crystal & space group & case & theory & enthalpy of formation [eV per atom] \\
\hline
tetragonal Tl$_6$W$_2$TeO$_{18}$ & P4$_2$/mnm, #136 & - & r2SCAN+rVV10 & -1.28 \\
cubic NdCoSi & P2$_1$3, #198 & - & r2SCAN+rVV10 & -0.57 \\
hexagonal LaCuZn$_4$ & P$\bar{6}$m2, #187 & - & r²SCAN & -0.33 \\
monoclinic Ca$_{11}$HfC$_{24}$ & C2/m, #12 & - & r2SCANh & -0.13 \\
cubic NaCu$_3$Pt$_4$O$_{12}$ & Im$\bar{3}$, #204 & - & r²SCAN & -0.73 \\
Cs3Ni2Se4 & P21/m & - & r²SCAN & -0.89 \\
trigonal Ag$_4$TiSnS$_6$ & P3, #143 & - & r²SCAN & -0.54 \\
cubic CaMg$_7$O$_8$ & Fm$\bar{3}$m, #225 & - & r²SCAN & -2.94 \\
cubic Ta$_6$Pd$_{16}$Al$_7$ & Fm$\bar{3}$m, #225 & - & LDA & -0.56 \\
monoclinic K$_2$NaSbO$_4$ & P2/c, #13 & - & r²SCAN & -1.75 \\
Ga19B5N24 & P1 & no spin & r²SCAN & -0.61 \\
orthorhombic ScGaGe$_2$ & Cmcm, #63 & - & r²SCAN & -0.41 \\